Compound	Symmetry	System	Method	Remark	Result
tetragonal AlSc4CuTe8	P-42m, #111	in the CuIn4AlTe8 lattice	r²SCAN	without LO-TO splitting	maximum zone-center phonon frequency (no LO-TO splitting) 308 1/cm
tetragonal Ga7NSb6	I-4m2, #119	-	r2SCAN+SOC	doubtful: it includes the strain energy of another functional's geometry	formation energy per atom -0.06 eV/atom